Task: estimate the vdW-DF result for Zr4CoGa (No. 124).
Answer: calculated electronic band gap 0.00 eV

Q: What does r²SCAN give for Y2Sc2InN5 (No. 12)?
A: The orientationally averaged effective hole mass (harmonic average) is 0.520 m0, the optical transition energy (median) is 5.564 eV and the relative energy vs. Imm2 ordering is -5.943 meV atom⁻¹.

Task: estimate the PBEsol result for Ti6CoZn (No. 139).
Answer: frequency of the lowest Γ-point optical mode (negative values denote imaginary frequencies) 102.5 cm^-1

Task: estimate the PBEsol result for tetragonal BaWO4 (-2.4% uniaxial strain along [001]).
Answer: total energy per atom referenced to zero strain 2.057 meV atom⁻¹ and applied uniaxial stress (σ > 0 for tension) -1.417 GPa